DFT results

With r²SCAN, we obtain for AlSi3Ti4 (Pm) (-1.6% biaxial strain in the (010) plane) a density of states within about 0.2 eV of the Fermi level of 0.502 states/eV per atom, an energy relative to the unstrained cell of 6.928 meV/atom and a mean in-plane stress, positive in tension of -4.413 GPa.
Calculations on Al2LuO6Y (R32) with r²SCAN yield a calculated band gap of 5.9 eV.